First-principles data

[HSE06] C5Hf4V [I4/mmm] (remark: doubtful: it includes the strain energy of another functional's geometry): ΔHf = -0.9 eV atom⁻¹
[r2SCAN+rVV10] Br3Cd2ClO4Pb4 [P1]: electron band mass = 0.44 m_e